Calculated properties

MoN2W (P6_3/mmc, No. 194), P-for-N substitution (PN), substituted fraction x = 1/16 / GGA-PBEsol / electronic density of states near the Fermi level (within about 0.4 eV): 0.396 states/eV per atom
O4TaW (P-42_1m, No. 113) / r2SCAN meta-GGA / electronic density of states near the Fermi level (within about 0.4 eV): 0.346 states/eV per atom